DFT results

When a surface Mg atom (bonded to 5 O, and to N of the adsorbate; 0.1 Å above the adsorbate-free surface's top heavy atom; one of 3 alike) beside intact adsorbed Zr(NEtMe)4 on bare MgO(100) (coverage 0.71 per nm²) is calculated with HSE06 ΔSCF on r²SCAN+rVV10 geometries (remark: its lab check passed, but had no case like this; its calibration, in a metal, may not carry over), the core-level Mg 2p3/2 binding energy (from the vacuum level of the adsorbate-free surface, calibrated to one measured line) is 53.64 eV.